DFT results

At the DD-r²SCAN level, Zr on La's site next to a vacancy of O in hexagonal La2O3 in P-3m1 (in its lowest form at each charge) (remark: not checked against measurements) shows an E(+3/+2) - E_VBM of 4.37 eV, a pressure coefficient of ε(+3/+2) − E_V of -29 meV/GPa and a pressure coefficient of E_C − ε(+3/+2) of 32 meV/GPa.
At the RPBE//r²SCAN+rVV10 level, the etch step (*Ge)GeH2(OH) + H(g) → *Ge• + GeH3(OH)(g) (H• breaking the last Ge-Ge back bond) on Ge(111) with one H on each top Ge atom (simulation cell with a 1.25 nm² cross-section parallel to the surface) (remark: r2SCAN+rVV10 missed its lab check on barriers; no saddle was found; semilocal DFT tends to lower or remove radicals' barriers) shows an overall barrier including desorption (largest rise from any state to a later one) of 0.04 eV.
At the r²SCAN with a full core hole level, the mean spectrum of 8 random O atoms in amorphous Ga-Zn-O with Ga:Zn = 5:1 (pristine structure from quench run 1, 1 eV line broadening, absolute energy scale set by the measured peak of ZnO) (remark: not checked against measurements; a learned potential made the glass) shows an O K-edge peak absorption cross section (single peak) of 1.18 Mb.
At the PBEsol level, the band of the Ta-N stretch of N bonded to two C and Ta (2 modes per cell) at the reacting site after the step Ta(NMe2)5 → Ta(NMe2)4* + NMe2* on bare ruthenium (0001) substrate (cell covering 1.0 square nanometres) (remark: another conformer than in r2SCAN+rVV10; the product may have lower forms) shows an avg. bond length (stretching bonds) of 2.079 Å.
According to rev-vdW-DF2, the reaction CH2C* → CH2* + C* on Al-terminated Ni2Al3(10-11) (remark: not checked against measurements) has a reaction energy with each species adsorbed separately of -0.35 eV.
According to r²SCAN molecular dynamics, the recoil ejection of H from the surface of OH-bearing amorphous HfO₂ with 6.7 OH per nm² (PKA: outermost H with 1 H–O bond to the surface, E_PKA = 6.176 eV, direction: outward normal, cell: 1.19 nm², temperature: 0 K, one trajectory) (remark: a learned potential made the glass) has a restoring force on H at 1.64 fs of 5.28 eV/Å, a restoring force on H at 3.75 fs of 4.82 eV/Å, a restoring force on H at 7.9 fs of 1.45 eV/Å and a restoring force on H at 17.21 fs of 0.13 eV/Å.
At the HSE06 on r²SCAN geometries level, an O atom (bonded to 4 Zn; 3.07 Å from the defect) (the higher in coupling of 2 such) at interstitial H (charge -1; as H on metal; nearest metals Zn at 1.6 Å, Zn at 1.7 Å, Zn at 2.8 Å, Zn at 3.1 Å and Zn at 3.2 Å) in amorphous Ga-Zn-O with Ga:Zn = 1:5 (remark: such values missed their lab check; a learned potential made the glass; usually not the lowest form at this charge; includes a lasting rearrangement of the glass) shows a C_Q (e²qQ/h) of ¹⁷O of -1.80 MHz.
According to r²SCAN on HSE06 geometries, a gallium atom occupying a silicon lattice site neighboring a tin atom occupying a silicon lattice site in alpha-quartz silicon(IV) oxide in P3₂21 (charge 0, spin 1/2, about C1 symmetry, nucleus: Sn with 4 O at 1.89 to 2.00 Å, part of the defect, 2.0 Å from the atom with the most spin) (remark: the isotropic part lacks core polarization) has an isotropic component of the tin-119 hyperfine tensor of 363 MHz and an A_dip(¹¹⁹Sn) (A∥ = A_iso + 2A_dip) of 10.5 MHz.